DFT results

Calculations on orthorhombic ordered Hg0.6Zn0.4Te(100) surface (Imm2, orthorhombic) (8.9 Å thick film) with PET-OMat-S (machine-learned potential) yield a surface energy of 0.13 J/m^2.